A (001) slab of W2MoSi6 (space group C222) (thickness t = 19.8 Å) was studied in PET-OMAD-S+D3(BJ) (machine-learned potential), where its γ_surf equals 2.8 J/m2.
Within GGA-PBE, a (11-20) slab of KLuS2 (space group R-3m) (thickness t = 8.0 Å) is found to have a γ_surf of 0.6 J/m2.
Within GGA-PBEsol, a (001) slab of Ti3CN2 (space group I4/mmm) (thickness t = 19.1 Å) is found to have a γ_surf of 1.3 J/m2.
Within MACE-MPA-0 (machine-learned potential), a (11-20) slab of SnCdTe2 (space group R-3m) (thickness t = 8.7 Å) is found to have a γ_surf of 0.1 J/m2.
Within GGA-PBEsol, a (010) slab of Cs2HfS3 (space group P21/m) (thickness t = 5.8 Å) is found to have a γ_surf of 0.3 J/m2.
A (11-20) slab of wurtzite GaP (thickness t = 3.9 Å) was studied in PBEsol+D3(BJ), where its γ_surf equals 0.9 J/m2. In experiments on GaP (zinc-blende, F-43m), the surface energy is 1.9 J/m² ((110) face).
A (10-11) slab of α-Bi (thickness t = 15.1 Å) was studied in RPBE (remark: doubtful: it includes the strain energy of another functional's geometry), where its γ_surf equals 0.2 J/m2. In experiments on Bi (phase not stated), the mean surface energy is 0.5 J/m² (513 K).
Within PBE+D3, the (110) surface of Cu (space group Fm-3m) (3.9 Å film) (remark: doubtful: it includes the strain energy of another functional's geometry) is found to have a γ_surf of 2.2 J/m2. In experiments on Cu (Fm-3m), the mean surface energy is 1.78 J/m².
Within DFT-LDA, the (001) surface of rock-salt HfC (space group Fm-3m) (11.6 Å film) (remark: doubtful: it includes the strain energy of another functional's geometry) is found to have a γ_surf of 2.1 J/m2. Experimentally, HfC (phase not stated) has a mean surface energy of 2.13 J/m² (1723 K, multiphase equilibrium).
Within GGA-PBE, a (0001) slab of Pt2Si3 (space group P63/mmc) (thickness t = 12.0 Å) (remark: doubtful: it includes the strain energy of another functional's geometry) is found to have a γ_surf of 1.1 J/m2.
A (010) slab of ordered Cd0.25Hg0.25Zn0.5S (space group Cm) (thickness t = 3.9 Å) was studied in PBE+D3 (remark: doubtful: it includes the strain energy of another functional's geometry), where its γ_surf equals 0.4 J/m2.
A (11-20) slab of In2NAs (space group P3m1) (thickness t = 3.9 Å) was studied in PET-OMat-S (machine-learned potential), where its γ_surf equals 0.2 J/m2.
Within MACE-MPA-0 (machine-learned potential), the (10-10) surface of VTaC2 (space group R-3m) (5.3 Å film) is found to have a γ_surf of 2.8 J/m2.
Within PET-OMAD-S (machine-learned potential), the (11-20) surface of Hg4ZnSe5 (space group R3m) (4.4 Å film) is found to have a γ_surf of 0.2 J/m2.
Within GGA-PBE, a (100) slab of Zr2O2STe (space group P21) (thickness t = 5.8 Å) (remark: doubtful: it includes the strain energy of another functional's geometry) is found to have a γ_surf of 0.7 J/m2.
A (001) slab of NaCl-type InTe (thickness t = 15.7 Å) was studied in PW91 (remark: doubtful: it includes the strain energy of another functional's geometry), where its γ_surf equals 0.2 J/m2.
Within SevenNet-l3i5 (machine-learned potential), the (100) surface of HgZn4Se4Te (space group Imm2) (4.2 Å film) is found to have a γ_surf of 0.2 J/m2.
The (10-10) surface of wurtzite GaAs (space group P63mc) (14.0 Å film) was studied in GGA-PBEsol (remark: doubtful: it includes the strain energy of another functional's geometry), where its γ_surf equals 0.6 J/m2. Experiment gives GaAs (F-43m) a surface energy of 0.73 J/m² (single crystal, (110) face, indentation bend fracture).
A (001) slab of Zn2C (space group P42/mnm) (thickness t = 6.6 Å) was studied in PET-MAD-S 1.6 (machine-learned potential), where its γ_surf equals 1.4 J/m2.
Within GGA-PBEsol, a (11-20) slab of ordered Mg0.5Zn0.5O (space group P3m1) (thickness t = 9.8 Å) is found to have a γ_surf of 1.2 J/m2.
A (100) slab of MnFeGe4 (space group I422) (thickness t = 8.8 Å) was studied in PET-OMat-S (machine-learned potential), where its γ_surf equals 1.3 J/m2.
The (001) surface of β-TaNO (space group P21/c) (7.7 Å film) was studied in GGA-PBEsol, where its γ_surf equals 1.9 J/m2.
Within PET-MAD-S 1.6 (machine-learned potential), a (11-20) slab of NbWCN (space group P3m1) (thickness t = 5.9 Å) is found to have a γ_surf of 3.3 J/m2.
Within GGA-PBEsol, a (110) slab of InP (thickness t = 16.6 Å) is found to have a γ_surf of 0.7 J/m2. Measurements on it find a surface energy of 0.86 J/m² (single crystal, (110) face, indentation bend fracture).
A (100) slab of ferroelectric orthorhombic HfO2 (thickness t = 5.2 Å) was studied in MACE-MPA-0+D3(BJ) (machine-learned potential), where its γ_surf equals 1.3 J/m2.
A (101) slab of CuAl2-type CrSb2 (thickness t = 10.8 Å) was studied in GGA-PBE, where its γ_surf equals 0.6 J/m2.
A (001) slab of PdCu3As2 (space group P-4m2) (thickness t = 5.9 Å) was studied in PW91 (remark: doubtful: it includes the strain energy of another functional's geometry), where its γ_surf equals 0.7 J/m2.
Within GGA-PBEsol, a (010) slab of ordered InBr0.5I0.5 (space group Amm2) (thickness t = 11.6 Å) is found to have a γ_surf of 0.2 J/m2.
Within PET-OMat-S (machine-learned potential), a (11-20) slab of ordered Cd0.8Hg0.2S0.2Se0.8 (space group R3m) (thickness t = 4.3 Å) is found to have a γ_surf of 0.2 J/m2.
Within GGA-PBEsol, a (010) slab of AuAlAsBr (space group Cc) (thickness t = 18.2 Å) is found to have a γ_surf of 0.3 J/m2.
A (110) slab of NiCuAl2 (space group P4/mmm) (thickness t = 6.2 Å) was studied in revPBE (remark: doubtful: it includes the strain energy of another functional's geometry), where its γ_surf equals 1.2 J/m2.
A (001) slab of B20 CoSi (thickness t = 13.2 Å) was studied in GGA-PBE (remark: doubtful: it includes the strain energy of another functional's geometry), where its γ_surf equals 1.9 J/m2.